magnesium tin nitride (MgSnN2) [I-42d], Mg on the Sn site (MgSn), chemical potentials set by the host's decomposition products by r2SCAN with HSE06 band edges (remark: further charges may be stable) -> formation energy ΔEf with the Fermi level at the center of the bandgap 3.39 eV
Sr2ZnPdO5 [Cmc21], Sr on the Zn site (SrZn), chemical potentials set by the host's decomposition products by r2SCAN with HSE06 band edges (remark: further charges may be stable) -> formation energy ΔEf with the Fermi level at the center of the bandgap 1.93 eV
tetradymite (Bi2Te2S) [R-3m], N-for-S substitution (NS), at the allowed chemical potentials that minimize its formation energy by r2SCAN+rVV10 with HSE06 band edges -> formation energy ΔEf with the Fermi level at the center of the bandgap 3.31 eV
Zn4Se3S [R3m], H at an interstitial site (H_i), at the allowed chemical potentials that minimize its formation energy by r2SCAN with HSE06 band edges -> formation energy ΔEf with the Fermi level at the center of the bandgap 2.00 eV
cubic barium fluoride [Fm-3m], O-for-F substitution (OF), at the allowed chemical potentials that minimize its formation energy by r2SCAN with HSE06 band edges -> formation energy ΔEf with the Fermi level at the center of the bandgap 1.27 eV
MgZnSeS [P3m1], Tm-for-Zn substitution (TmZn), at the allowed chemical potentials that minimize its formation energy by r2SCAN with HSE06 band edges -> formation energy ΔEf with the Fermi level at the center of the bandgap 0.01 eV
PNF2 [Cmc21], Cu at an interstitial site (Cu_i), at the allowed chemical potentials that minimize its formation energy by r2SCAN+rVV10 with HSE06 band edges -> formation energy ΔEf with the Fermi level at the center of the bandgap 3.07 eV
RbTmO2 [R-3m], vacancy on the O sublattice (VO), at the allowed chemical potentials that minimize its formation energy by r2SCAN with HSE06 band edges (remark: further charges may be stable) -> formation energy ΔEf with the Fermi level at the center of the bandgap 1.33 eV
MgNb2O6 [Pbcn], N on O's site, site 8d at 0.24 0.38 0.42, in the growth that favours it most by r2SCAN with HSE06 band edges (remark: further charges may be stable) -> formation energy ΔEf with the Fermi level at the center of the bandgap 2.06 eV
DyAl3Cl12 [P3112], Ti on Al's site, site 6c at 0.03 0.44 0.27, in the growth that favours it most by r2SCAN+rVV10 with HSE06 band edges -> formation energy ΔEf with the Fermi level at the center of the bandgap 0.67 eV
CaCuN [P42/mmc], vacancy on the Ca sublattice (VCa), at the allowed chemical potentials that minimize its formation energy by r2SCAN with HSE06 band edges (remark: further charges may be stable) -> formation energy ΔEf with the Fermi level at the center of the bandgap 4.12 eV
AgCd2AlTe4 [I-42m], Cd on the Ag site (CdAg), at the allowed chemical potentials that minimize its formation energy by r2SCAN+rVV10 with HSE06 band edges -> formation energy ΔEf with the Fermi level at the center of the bandgap 0.32 eV